{"formula": "PtF5 adsorbed on Pt(111)", "xc": "detailed balance with unit sticking on optB88-vdW//rev-vdW-DF2", "remark": "the same calculation in rev-vdW-DF2 missed its lab check on binding energies", "common logarithm of the desorption rate coefficient k_des in s⁻¹ at 200 °C": -20.6, "common logarithm of the desorption rate coefficient k_des in s⁻¹ at 300 °C": -13.9, "common logarithm of the desorption rate coefficient k_des in s⁻¹ at 400 °C": -9.3}
{"formula": "AlH2(iPr-amd) adsorbed on Al-terminated θ-CuAl2(001)", "case": "iPr-amd: N,N'-diisopropylacetamidinate", "xc": "detailed balance with unit sticking on r²SCAN+rVV10//rev-vdW-DF2", "remark": "the same calculation in rev-vdW-DF2 missed its lab check on binding energies", "common logarithm of the desorption rate coefficient k_des in s⁻¹ at 200 °C": -1.7, "common logarithm of the desorption rate coefficient k_des in s⁻¹ at 300 °C": 2.4, "common logarithm of the desorption rate coefficient k_des in s⁻¹ at 400 °C": 5.2}
{"formula": "NO adsorbed on TiN(100) exposing both N and Ti atoms", "xc": "detailed balance with unit sticking on rev-vdW-DF2", "remark": "this method missed its lab check on binding energies", "common logarithm of the desorption rate coefficient k_des in s⁻¹ at 200 °C": -2.8, "common logarithm of the desorption rate coefficient k_des in s⁻¹ at 300 °C": 0.6, "common logarithm of the desorption rate coefficient k_des in s⁻¹ at 400 °C": 3.0}
{"formula": "NH3 adsorbed on Al/Sc-terminated Al3Sc(111)", "xc": "detailed balance with unit sticking on rev-vdW-DF2", "remark": "this method missed its lab check on binding energies", "common logarithm of the desorption rate coefficient k_des in s⁻¹ at 200 °C": 5.0, "common logarithm of the desorption rate coefficient k_des in s⁻¹ at 300 °C": 6.7, "common logarithm of the desorption rate coefficient k_des in s⁻¹ at 400 °C": 7.9}
{"formula": "SiCl3CH2CHCH2 adsorbed on CoSi2(110) exposing both Co and Si atoms", "xc": "detailed balance with unit sticking on optB88-vdW//rev-vdW-DF2", "remark": "the same calculation in rev-vdW-DF2 missed its lab check on binding energies", "common logarithm of the desorption rate coefficient k_des in s⁻¹ at 200 °C": 4.2, "common logarithm of the desorption rate coefficient k_des in s⁻¹ at 300 °C": 6.8, "common logarithm of the desorption rate coefficient k_des in s⁻¹ at 400 °C": 8.6}
{"formula": "MoF6 adsorbed on Si-terminated hexagonal MoSi2(10-11)", "xc": "detailed balance with unit sticking on optB88-vdW//rev-vdW-DF2", "remark": "the same calculation in rev-vdW-DF2 missed its lab check on binding energies; the surface itself rearranges", "common logarithm of the desorption rate coefficient k_des in s⁻¹ at 200 °C": -7.0, "common logarithm of the desorption rate coefficient k_des in s⁻¹ at 300 °C": -3.2, "common logarithm of the desorption rate coefficient k_des in s⁻¹ at 400 °C": -0.6}
{"formula": "chd adsorbed on Co(0001)", "case": "chd: 1,3-cyclohexadiene", "xc": "detailed balance with unit sticking on optB88-vdW//rev-vdW-DF2", "remark": "the same calculation in rev-vdW-DF2 missed its lab check on binding energies", "common logarithm of the desorption rate coefficient k_des in s⁻¹ at 200 °C": 0.8, "common logarithm of the desorption rate coefficient k_des in s⁻¹ at 300 °C": 3.7, "common logarithm of the desorption rate coefficient k_des in s⁻¹ at 400 °C": 5.8}
{"formula": "Al(CH3)F2 adsorbed on the Ru (0001) facet", "xc": "detailed balance with unit sticking on rev-vdW-DF2", "remark": "this method missed its lab check on binding energies; some starts fell apart, so it may be short-lived", "common logarithm of the desorption rate coefficient k_des in s⁻¹ at 200 °C": 2.7, "common logarithm of the desorption rate coefficient k_des in s⁻¹ at 300 °C": 5.1, "common logarithm of the desorption rate coefficient k_des in s⁻¹ at 400 °C": 6.8}
{"formula": "MeCpH adsorbed on Rh(211)", "case": "MeCpH: 1-methylcyclopentadiene", "xc": "detailed balance with unit sticking on optB88-vdW//rev-vdW-DF2", "remark": "the same calculation in rev-vdW-DF2 missed its lab check on binding energies", "common logarithm of the desorption rate coefficient k_des in s⁻¹ at 200 °C": -11.2, "common logarithm of the desorption rate coefficient k_des in s⁻¹ at 300 °C": -6.1, "common logarithm of the desorption rate coefficient k_des in s⁻¹ at 400 °C": -2.5}
{"formula": "CH3F adsorbed on the silicon-terminated (021) face of the C49 polymorph of TiSi2 (a axis shortest, b axis longest)", "xc": "detailed balance with unit sticking on r²SCAN+rVV10//rev-vdW-DF2", "remark": "the same calculation in rev-vdW-DF2 missed its lab check on binding energies", "common logarithm of the desorption rate coefficient k_des in s⁻¹ at 200 °C": 12.2, "common logarithm of the desorption rate coefficient k_des in s⁻¹ at 300 °C": 12.4, "common logarithm of the desorption rate coefficient k_des in s⁻¹ at 400 °C": 12.5}
{"formula": "RhCl3 adsorbed on Si-terminated MnP-type RhSi(011) (axes b < a < c)", "xc": "detailed balance with unit sticking on r²SCAN+rVV10//rev-vdW-DF2", "remark": "the same calculation in rev-vdW-DF2 missed its lab check on binding energies; some starts fell apart, so it may be short-lived", "common logarithm of the desorption rate coefficient k_des in s⁻¹ at 200 °C": -33.8, "common logarithm of the desorption rate coefficient k_des in s⁻¹ at 300 °C": -24.8, "common logarithm of the desorption rate coefficient k_des in s⁻¹ at 400 °C": -18.5}
{"formula": "adsorbed CH3CH2CH2CH3 on the Ru/Si-terminated (110) surface of CsCl-type RuSi", "xc": "detailed balance with unit sticking on optB88-vdW//rev-vdW-DF2", "remark": "the same calculation in rev-vdW-DF2 missed its lab check on binding energies", "common logarithm of the desorption rate coefficient k_des in s⁻¹ at 200 °C": 10.5, "common logarithm of the desorption rate coefficient k_des in s⁻¹ at 300 °C": 11.3, "common logarithm of the desorption rate coefficient k_des in s⁻¹ at 400 °C": 11.9}
{"formula": "CH3CHCH2 adsorbed on Al/Ni-terminated NiAl(110)", "xc": "detailed balance with unit sticking on r²SCAN+rVV10//rev-vdW-DF2", "remark": "the same calculation in rev-vdW-DF2 missed its lab check on binding energies", "common logarithm of the desorption rate coefficient k_des in s⁻¹ at 200 °C": 11.7, "common logarithm of the desorption rate coefficient k_des in s⁻¹ at 300 °C": 12.5, "common logarithm of the desorption rate coefficient k_des in s⁻¹ at 400 °C": 13.1}
{"formula": "SiClI3 adsorbate on IrSi(011) with Si termination, indexed with axes b < a < c", "xc": "detailed balance with unit sticking on r²SCAN+rVV10//rev-vdW-DF2", "remark": "the same calculation in rev-vdW-DF2 missed its lab check on binding energies; some starts fell apart, so it may be short-lived", "common logarithm of the desorption rate coefficient k_des in s⁻¹ at 200 °C": 7.6, "common logarithm of the desorption rate coefficient k_des in s⁻¹ at 300 °C": 9.2, "common logarithm of the desorption rate coefficient k_des in s⁻¹ at 400 °C": 10.2}
{"formula": "Mo(321) with adsorbed cyclo-CH2CH2CH2CH2CH2CH2", "xc": "detailed balance with unit sticking on rev-vdW-DF2", "remark": "this method missed its lab check on binding energies", "common logarithm of the desorption rate coefficient k_des in s⁻¹ at 200 °C": 8.6, "common logarithm of the desorption rate coefficient k_des in s⁻¹ at 300 °C": 9.8, "common logarithm of the desorption rate coefficient k_des in s⁻¹ at 400 °C": 10.6}
{"formula": "MoOCl3 adsorbed on Si-terminated Mo5Si3(110)", "xc": "detailed balance with unit sticking on RPBE//rev-vdW-DF2", "remark": "the same calculation in rev-vdW-DF2 missed its lab check on binding energies; a bond is so stretched that an adsorbate may be little more than its pieces", "common logarithm of the desorption rate coefficient k_des in s⁻¹ at 200 °C": 3.2, "common logarithm of the desorption rate coefficient k_des in s⁻¹ at 300 °C": 6.0, "common logarithm of the desorption rate coefficient k_des in s⁻¹ at 400 °C": 8.0}